First-principles data

Calculations on trigonal WTiSiC<sub>3</sub>(11-20) [No. 156] (6.3 Å thin film) with HSE06 hybrid DFT (remark: doubtful: it includes the strain energy of another functional's geometry) yield a surface energy of 2.01 J/m2.

Calculations on orthorhombic BeCd<sub>3</sub>Te<sub>2</sub>Se<sub>2</sub> [No. 35] with DFT-LDA yield a mean electron effective mass of 0.10 m_e.

Calculations on substitutional Ga on the Cr site (GaCr) in triclinic BaCrP<sub>2</sub>O<sub>7</sub> [No. 2] (1 of 4 replaced) with r²SCAN+rVV10 yield a net spin moment of the cell of 13 μB and a largest spin moment on one atom of 3.317 μB.

With DFT (PBEsol), we obtain for Ta2MnCuPt12 [I4/mmm] a net magnetic moment of 0.28 μB/atom.